Within LDA on r2SCAN+rVV10 geometries, the 4-cation-layer free-standing (100) slab of C2/m θ-Al$_{2}$O$_{3}$ (clean slab, indexed to a 11.8 × 2.9 × 5.6 Å bulk cell) (remark: not checked against measurements) is found to have an E$_{surf}$ (mean of both faces) of 0.9 J/m^2, an energy relative to the bulk α (corundum, R-3c) phase of 359.3 meV per cation, an energy of the crystal that it was cut from relative to the bulk α (corundum, R-3c) phase of 127.8 meV per cation and a size of the vacuum-level shift from one face to the other of 0.00 eV.

Within PBE0-D3(BJ), the gas-phase reaction CH3N(CH3)CH2CH2NCH2 → CH3N(CH3)CH2CH2 + CH2N (remark: not checked against measurements) is found to have a reaction enthalpy at 298 K of 294.1 kJ mol⁻¹ and a ΔrS at 298 K, 1 bar of 187 J/(mol K).

Within optB88-vdW//rev-vdW-DF2, AlCl3 adsorbed on Al-terminated RuAl(100) precovered with 3.1 (Cp) per nm² (supercell area of 1.61 nm²) (remark: the same calculation in rev-vdW-DF2 missed its lab check on clean surfaces; an adsorbed state may be short-lived) is found to have an E$_{ad}$ (negative = bound) of -1.34 eV.

Co2 Hf1 Si2 (I4/mmm, No. 139) (geometry optimized at the r²SCAN level) was studied in r2SCAN+SOC + Boltzmann transport with a constant mean free path (remark: the same calculation in r2SCAN missed its lab check; a component's sign depends on the scattering that is assumed), where its ordinary Hall coefficient R$_{0}$ at 295 K in a weak field parallel to a (negative for electron-like carriers) equals 0.430 ×10⁻¹⁰ m³/C, its initial slope dρ_H/dB of the ordinary Hall resistivity at 295 K for B ∥ c (negative if electron-like) equals -0.069 ×10⁻¹⁰ m³/C and its orientationally averaged weak-field ordinary Hall coefficient at 295 K equals 0.264 ×10⁻¹⁰ m³/C.